We ran DFT (PBEsol) on the band of the Si-O stretch of OH bonded to Hf and Si (one mode per cell) at the reacting site before the step O-Hf(OMe)3* → O-HfH(OMe)2* + H2C=O (earlier: Hf(OMe)4 monomer binds at O-H and loses OMe as MeOH) on α-cristobalite SiO2(101) surface with 4.9 single silanol groups per nm² (lateral cell size 1.6 nm²) (remark: such values missed their lab check in r2SCAN+rVV10) and found that its ω_harm is 836 cm⁻¹.